First-principles data

ωB97M-V//ωB97X-D3(BJ) predicts that gaseous MoF(NH2) (name: amidofluoromolybdenum) (remark: not checked against measurements) has a vertical ionisation energy (VIE) of 7.96 eV, an adiabatic ionization potential of 7.69 eV and an EA (vertical) of 0.72 eV.
CCSD(T)//ωB97X-D3(BJ) predicts that gaseous MoF5Cl (name: chloropentafluoromolybdenum) (remark: not checked against measurements) has a vertical ionisation energy (VIE) of 12.81 eV and an adiabatic ionization potential of 11.52 eV.
CCSD(T)//ωB97X-D3(BJ) predicts that gaseous MnOBr (name: bromooxomanganese) (remark: not checked against measurements) has a vertical ionisation energy (VIE) of 10.35 eV, an adiabatic IP (cation undergoes rearrangement) of 9.50 eV, an EA (vertical) of 2.70 eV, an adiabatic electron affinity of 2.84 eV and a vertical detachment energy (VDE) of the anion of 2.97 eV.
CCSD(T)//ωB97X-D3(BJ) gives gaseous GaOBr (name: bromooxogallium) (remark: not checked against measurements) a vertical ionisation energy (VIE) of 10.33 eV, an adiabatic ionization potential of 10.10 eV, an EA (vertical) of 0.82 eV, an adiabatic electron affinity of 1.78 eV and a vertical detachment energy (VDE) of the anion of 2.79 eV.
ωB97M-V//ωB97X-D3(BJ) predicts that gaseous SeI3 (name: selenium triiodide) (remark: not checked against measurements) has a vertical ionisation energy (VIE) of 8.17 eV, an adiabatic ionization potential of 7.52 eV and an adiabatic electron affinity of 3.82 eV.
r2SCAN-D4//ωB97X-D3(BJ) predicts that gaseous PF2 (name: phosphorus difluoride) (remark: not checked against measurements) has a vertical ionisation energy (VIE) of 9.24 eV, an adiabatic ionization potential of 9.03 eV, an EA (vertical) of 0.37 eV, an adiabatic electron affinity of 0.59 eV and a vertical detachment energy (VDE) of the anion of 0.79 eV.
r2SCAN-D4//ωB97X-D3(BJ) predicts that gaseous WO(OH)2 (name: dihydroxooxotungsten) (remark: not checked against measurements) has a vertical ionisation energy (VIE) of 7.79 eV, an adiabatic ionization potential of 7.64 eV, an EA (vertical) of 0.15 eV, an adiabatic electron affinity of 0.86 eV and a vertical detachment energy (VDE) of the anion of 1.33 eV.
r2SCAN-D4//ωB97X-D3(BJ) gives gaseous BiF (name: bismuth monofluoride) (remark: not checked against measurements) a vertical ionisation energy (VIE) of 8.49 eV, an adiabatic ionization potential of 8.48 eV, an EA (vertical) of 1.22 eV, an adiabatic electron affinity of 1.35 eV and a vertical detachment energy (VDE) of the anion of 1.36 eV.
B2GP-PLYP-D3(BJ)//ωB97X-D3(BJ) predicts that gaseous BMe2F (name: fluorodimethylborane) has a vertical ionisation energy (VIE) of 11.23 eV and an adiabatic ionization potential of 10.39 eV.
CCSD(T)//ωB97X-D3(BJ) predicts that gaseous FeBr2 (name: iron dibromide) (remark: not checked against measurements) has a vertical ionisation energy (VIE) of 9.87 eV, an adiabatic ionization potential of 9.73 eV, an EA (vertical) of 2.09 eV, an adiabatic electron affinity of 2.10 eV and a vertical detachment energy (VDE) of the anion of 2.14 eV.
r2SCAN-D4//ωB97X-D3(BJ) gives gaseous Si(GeH3)F3 (name: trifluoro(germyl)silane) (remark: this method's mean absolute error is over its lab check's limit) a vertical ionisation energy (VIE) of 11.29 eV.
CCSD(T)//ωB97X-D3(BJ) predicts that gaseous SiFI (name: fluoroiodosilylene) has a vertical ionisation energy (VIE) of 9.62 eV and an adiabatic ionization potential of 9.43 eV.
PBE0-D3(BJ)//ωB97X-D3(BJ) predicts that gaseous VO(OiPr)3 (name: triisopropoxooxovanadium) (remark: not checked against measurements) has a vertical ionisation energy (VIE) of 9.12 eV, an adiabatic ionization potential of 8.88 eV, an EA (vertical) of 0.33 eV, an adiabatic electron affinity of 1.45 eV and a vertical detachment energy (VDE) of the anion of 2.47 eV.
B2GP-PLYP-D3(BJ)//ωB97X-D3(BJ) predicts that gaseous MoO2Cl(OMe) (name: chloro(methoxo)dioxomolybdenum) (remark: not checked against measurements; spin-contaminated) has a vertical ionisation energy (VIE) of 11.72 eV.
PBE0-D3(BJ)//ωB97X-D3(BJ) gives gaseous C5Me5 (name: pentamethylcyclopentadienyl radical) (remark: not checked against measurements) a vertical ionisation energy (VIE) of 6.91 eV, an EA (vertical) of 0.98 eV and a vertical detachment energy (VDE) of the anion of 1.40 eV.
PBE0-D3(BJ)//ωB97X-D3(BJ) predicts that gaseous SnCl3(OAc) (name: (acetato)trichlorotin) (remark: not checked against measurements) has a vertical ionisation energy (VIE) of 10.99 eV, an adiabatic IP (cation undergoes rearrangement) of 10.08 eV, an EA (vertical) of 0.92 eV, an adiabatic electron affinity of 2.29 eV and a vertical detachment energy (VDE) of the anion of 3.65 eV.